Simulation summary

## 3C-SiC(001)-2×1 with H on all other surface sites, reaction SiCl2(g) → SiCl2* (addition to dangling bonds; the Si atom bridges the two sites) at the two atoms of one dimer (bare Si and bare Si), 1.52 nm² cell
r2SCAN+rVV10 results
remark: not checked against measurements
reaction energy relative to the separated reactants: -2.85 eV

## F migration from adsorbed ZrF4 to adsorbed Al(N(CH3)2)3 to give Al(N(CH3)2)3F* + ZrF3* on Al-terminated D023-ZrAl3(110)
RPBE//rev-vdW-DF2 results
remark: this method puts whole depositions too far uphill
reaction energy at infinite separation of the adsorbed species: 0.88 eV

## surface reaction HfHNF_ads → HfHN_ads + F_ads on HfN(100), Hf/N termination
rev-vdW-DF2 results
remark: this method puts whole depositions too far uphill
reaction energy at infinite separation of the adsorbed species: 0.57 eV

## CoCl2 + SiI3 → CoCl + SiClI3 reaction with all species adsorbed on Co/Si-terminated CoSi2(110)
r2SCAN+rVV10//rev-vdW-DF2 results
remark: this method puts whole depositions too far uphill
reaction energy at infinite separation of the adsorbed species: 0.26 eV

## fivefold-coordinated site on GaF3(01-12), ligand transfer F* + SiHCl(CH3)2 → Cl* + SiHF(CH3)2, which hands Cl to a top Ga atom (originally bonded to 5 F), 2.01 nm² cell
ωB97M-V//r2SCAN+rVV10 results
remark: not checked against measurements; the ligand ends on another atom
ΔE_reaction, most strongly bound state found to noninteracting products: 1.41 eV

## α-cristobalite SiO2(101) surface with 4.9 single silanol groups/nm², reaction O-AlMeCl* + NH2 → O-AlCl(CH2)* + NH3 (hydrogen abstraction by a radical; following O-H* + AlMe2Cl → O-AlMeCl* + CH4; the grafted Al is bonded to one O and one OH of the surface), 1.63 nm² cell
HSE06-D3(BJ)//r2SCAN+rVV10 results
remark: not checked against measurements
reaction energy with reactants and products at infinite separation: -0.34 eV
ΔE_rxn from separated reactants to products still adsorbed on the surface: -0.44 eV
gaseous product desorption energy: 0.10 eV

## bond scission of adsorbed CH3CCHC that gives CH2CCHC* and H* on iridium (100)
r2SCAN+rVV10//rev-vdW-DF2 results
remark: not checked against measurements
reaction energy at infinite separation of the adsorbed species: -0.27 eV

## bond scission of adsorbed PF2O that gives PF2* and O* on rhodium (100)
RPBE//rev-vdW-DF2 results
remark: not checked against measurements
reaction energy at infinite separation of the adsorbed species: 0.42 eV

## decomposition Mo(PF3)6* → Mo(PF3)5* + PF3* on MoSi2(110) (tetragonal, Mo/Si-terminated)
optB88-vdW//rev-vdW-DF2 results
remark: this method puts whole depositions too far uphill
reaction energy at infinite separation of the adsorbed species: -1.50 eV

## bond scission of adsorbed SiF2CH3 that gives SiFCH3* and F* on platinum (111)
r2SCAN+rVV10//rev-vdW-DF2 results
remark: not checked against measurements
reaction energy at infinite separation of the adsorbed species: 1.46 eV

## CCO(a) → CO(a) + C(a) on Mo(321) precovered with 18.9 × 10¹⁴ O atoms/cm², 1.11 nm² cell
RPBE//rev-vdW-DF2 results
remark: not checked against measurements; the surface itself rearranges; the layer rearranges into a lower form than its reference; an adsorbed state may be short-lived; the layer rearranges into a higher form than its reference, and a lower one may exist; the layer has a lower arrangement that the search missed; may include a further rebuilding of the surface
reaction energy at infinite separation of the adsorbed species: -3.53 eV

## H atom transfer from adsorbed HCN to the Al-terminated NiAl(100) surface, leaving CN*
rev-vdW-DF2 results
remark: not checked against measurements
reaction energy at infinite separation of the adsorbed species: 0.20 eV